DFT results

crystal  symmetry  system  functional  remark  theoretical band gap [eV]  experimental value
Ti2Si2N4SO  Cm  -1.5% biaxial strain parallel to (001)  LDA  -  1.8  -
Zn4CdMgO6  P2/m  +0.8% biaxial strain parallel to (001)  PBEsol  -  0.6  -
AlSc2N3  Immm  +1% biaxial strain parallel to (001)  HSE06  -  1.6  -
AlGaIn2As4  Cm  -  HSE06  -  1.0  -
Se  P3121  +1.5% uniaxial strain along [0001]  r2SCAN+D3(BJ)  doubtful: it relaxed to a cell whose proportions differ from the given one's by over 8%  1.0  unstrained Se (grey (trigonal), P3121): band gap 1.8 eV
As2Se3  -  sheet, on the lattice of As2S3  HSE06@PBE  -  1.8  -
CdSnO2  P4mm  -  rVV10  -  0.7  -
Al2PAs  R3m  -1.5% strain applied along the [1-100] axis  HSE06@PBE  -  1.9  -
In5Sb4Bi  Imm2  +0.75% biaxial strain parallel to (001)  PBE  -  0.0  -
HfGeSi2O8  Immm  -  PBEsol  -  2.5  -
GaIn2P3  Cm  atomic ordering with P1 symmetry  PBE0  -  2.4  -
CsSbSe2  P2/c  -  HSE06@PBE  -  2.1  -